HSE06 run on ZrO2 in Pca21, Ta on Zr's site (remark: this method missed its lab check on levels) finished: emission width at 300 K (hole capture at charge 0) = 0.67 eV
DD-RSH-CAM run on diamond cubic silicon in Fd-3m, no. 227, Co on a lattice site (Co_{Si}) (remark: may be too deep; this method missed its lab check on levels) finished: emission width at 300 K (hole capture at charge -1) = 0.20 eV
HSE06 run on rhombohedral barium titanate, C incorporated on the Ba sublattice (C_{Ba}) (remark: not converged with the cell's size) finished: emission width at 300 K (hole capture at charge +1) = 0.71 eV
DD-RSH-CAM run on α-gallium oxide in R-3c, no. 167, La incorporated on the Ga sublattice (La_{Ga}) finished: emission width at 300 K (electron capture at charge +1) = 0.81 eV
HSE06 run on zinc-blende ZnSe, interstitial Ti (Ti_{i}) (remark: a lower state may be missing; this method missed its lab check on levels) finished: emission width at 300 K (hole capture at charge +1) = 0.29 eV
DD-RSH-CAM run on alpha-arsenic triselenide, interstitial B (B_{i}) (remark: a lower state may be missing; this method missed its lab check on levels) finished: emission width at 300 K (hole capture at charge 0) = 0.39 eV
HSE06 run on cubic ceria, Zn incorporated on the Ce sublattice (Zn_{Ce}) (remark: a charge may not be stable) finished: emission width at 300 K (electron capture at charge +1) = 0.76 eV
HSE06 run on h-boron nitride, interstitial As (As_{i}) (remark: a lower state may be missing; this method missed its lab check on levels) finished: emission width at 300 K (hole capture at charge -1) = 0.64 eV
HSE06 run on zinc-blende indium phosphide in F-43m, no. 216, interstitial Al (Al_{i}) (remark: a lower state may be missing; this method missed its lab check on levels) finished: emission width at 300 K (hole capture at charge +2) = 0.23 eV
DD-RSH-CAM run on B-Ta2O5 in C2/c, interstitial Mo (remark: a lower state may be missing; this method missed its lab check on levels) finished: emission width at 300 K (electron capture at charge +5) = 0.74 eV
HSE06 run on alpha-germanium telluride in R3m, no. 160, Ti incorporated on the Ge sublattice (Ti_{Ge}) (remark: this method missed its lab check on levels) finished: emission width at 300 K (electron capture at charge +1) = 0.21 eV
HSE06 run on CaF2 in Fm-3m, Ti on Ca's site (remark: this method missed its lab check on levels) finished: emission width at 300 K (electron capture at charge +2) = 0.89 eV
DD-RSH-CAM run on rutile SnO2 in P42/mnm, interstitial Ti (remark: a lower state may be missing; this method missed its lab check on levels) finished: emission width at 300 K (hole capture at charge +3) = 0.76 eV
HSE06 run on YAl3N4 in Cm, B on N's site, an ordered alloy, on the 2a site with 2 Al + 2 Y neighbours at a mean 1.99 Å (remark: a charge may not be stable) finished: emission width at 300 K (hole capture at charge +1) = 0.61 eV
DD-RSH-CAM run on zinc-blende Ge0.5Si0.5, interstitial W (W_{i}) (remark: a lower state may be missing; this method missed its lab check on levels) finished: emission width at 300 K (electron capture at charge +1) = 0.17 eV
HSE06 run on 2H-MoS2 in P63/mmc, interstitial Co (remark: a lower state may be missing; this method missed its lab check on levels) finished: emission width at 300 K (hole capture at charge 0) = 0.19 eV
HSE06 run on disilicon dinitride oxide (Si2ON2) in Cmc21, no. 36, Ce incorporated on the Si sublattice (Ce_{Si}) (remark: not checked against measurements) finished: emission width at 300 K (hole capture at charge -1) = 0.72 eV
HSE06 run on Al7BN8 in Cm, no. 8, Sn incorporated on the Al sublattice (Sn_{Al}), atomically ordered alloy, substitution at the 4b Wyckoff site, 4 neighbouring N atoms, average site–N distance 1.90 Å (remark: a charge may not be stable; this method missed its lab check on levels) finished: emission width at 300 K (hole capture at charge 0) = 0.77 eV
DD-RSH-CAM run on alpha-silicon nitride, Re incorporated on the Si sublattice (Re_{Si}), substitutional on Wyckoff letter c (multiplicity 6), nitrogen coordination number 4, mean neighbour distance 1.74 Å finished: emission width at 300 K (electron capture at charge +1) = 0.64 eV
HSE06 run on indium gallium zinc oxide (ZnInGaO4) in R3m, no. 160, Ag incorporated on the Zn sublattice (Ag_{Zn}) finished: emission width at 300 K (electron capture at charge +1) = 0.65 eV
DD-RSH-CAM run on ScAl7N8 in Cm, Hf on Sc's site, an ordered alloy (remark: a lower state may be missing; this method missed its lab check on levels) finished: emission width at 300 K (hole capture at charge 0) = 0.74 eV
DD-RSH-CAM run on rhombohedral lithium niobate in R3c, no. 161, Al incorporated on the Li sublattice (Al_{Li}) finished: emission width at 300 K (hole capture at charge +1) = 0.69 eV
HSE06 run on 3C-silicon carbide, interstitial Cr (Cr_{i}) (remark: a lower state may be missing; this method missed its lab check on levels) finished: emission width at 300 K (electron capture at charge +2) = 0.45 eV
DD-RSH-CAM run on HfO2 in Pca21, Ta on Hf's site (remark: this method missed its lab check on levels) finished: emission width at 300 K (hole capture at charge 0) = 0.69 eV